Simulation summary

crystal & case & method & Si–Si separation in the transition state (bond formed in the reaction) [Å] & saddle-point distance R(H···Si) of the bond formed in the reaction [Å] & saddle-point distance R(Si···H) of the bond broken in the reaction [Å] & lower limit on ν_i of the TS imaginary mode [cm^-1] \\
\hline
clean Si(111)-2×2 with adatoms & reaction Si3H8(g) → SiH(SiH3)2* + H* (dissociative adsorption; SiH(SiH3)2 goes to the Si adatom and H to the Si rest atom) at an adatom and the nearest rest atom (bare Si and bare Si), 1.54 nm² cell & r2SCAN+rVV10 & 2.66 & 2.07 & 1.65 & 413 \\